Simulation summary

In2Te2Se (space group Imm2) by r²SCAN+rVV10 -> mass per unit volume 5.54 g/cm^3, decomposition energy (negative if stable) 16 meV/atom, cohesive energy 3.09 eV per atom
Sc3Al (space group P63/mmc) by GGA-PBEsol -> mass per unit volume 3.20 g/cm^3, decomposition energy (negative if stable) -11 meV/atom, N(EF) 1.49 per eV per atom
Ca2BeZn3P4 (space group P-3m1) by r²SCAN -> mass per unit volume 3.72 g/cm^3, decomposition energy (negative if stable) 18 meV/atom, cohesive energy 3.42 eV per atom
Sc4AsS3 (space group I4/mmm) by r²SCAN+rVV10 -> mass per unit volume 3.99 g/cm^3, decomposition energy (negative if stable) 9 meV/atom, cohesive energy 5.67 eV per atom, N(EF) 0.44 per eV per atom
Ni5Zn3B2 (space group P4/mbm) by r²SCAN -> mass per unit volume 8.22 g/cm^3, decomposition energy (negative if stable) 49 meV/atom, cohesive energy 4.24 eV per atom, N(EF) 0.48 per eV per atom
Y6Sc13Pt45 (space group R3m) by r²SCAN -> mass per unit volume 15.40 g/cm^3, decomposition energy (negative if stable) 51 meV/atom, cohesive energy 6.31 eV per atom, N(EF) 0.42 per eV per atom
LiMgVO4 (space group R-3) by r²SCAN+U -> mass per unit volume 2.66 g/cm^3
cubic In2Ge2O7 by r²SCAN -> mass per unit volume 6.98 g/cm^3, decomposition energy (negative if stable) -8 meV/atom, cohesive energy 4.76 eV per atom
zircon-type ScAsO4 by r²SCAN+rVV10 -> mass per unit volume 4.45 g/cm^3, decomposition energy (negative if stable) -113 meV/atom, cohesive energy 5.64 eV per atom
Ga3O4 (space group P63mc) by r²SCAN -> mass per unit volume 5.59 g/cm^3, decomposition energy (negative if stable) 60 meV/atom, cohesive energy 4.78 eV per atom
In2CrMo5S6 (space group Pm) by r²SCAN+rVV10 -> mass per unit volume 5.75 g/cm^3, cohesive energy 4.68 eV per atom
Zr2GeO6 (space group I41/a) by r²SCAN -> mass per unit volume 5.98 g/cm^3, decomposition energy (negative if stable) 16 meV/atom, cohesive energy 6.69 eV per atom